Within r2SCAN, C at a vacancy trap on the Ir sublattice of IrO2 (iridium oxide) [P42/mnm] (relative to the defect-free crystal, C adjacent to 3 O, CH4 as C source and H2 as by-product, pure Ir as reservoir for the removed Ir) (remark: not checked against measurements) is found to have an E_sol (no ZPE) of 3.80 eV and an E_sol (with ZPE) of 3.32 eV.